Computed values

compound & space group & method & remark & maximum zone-center phonon frequency (no LO-TO splitting) [cm^-1] \\
\hline
Sr6In2O & Fm-3m & HSE06 & without LO-TO splitting & 253 \\
Hg$_{3}$PdGa$_{2}$Al$_{3}$ intermetallic & P$\bar{6}$2m, no. 189 & r2SCAN & without LO-TO splitting & 247 \\
Sc$_{3}$Se$_{2}$Te$_{2}$ & C2/m, no. 12 & PET-OMat-S (machine-learned potential) & without LO-TO splitting & 248 \\
Pt$_{2}$Cu$_{3}$Al$_{2}$ intermetallic & R3m, no. 160 & PET-OMAD-S (machine-learned potential) & without LO-TO splitting & 342 \\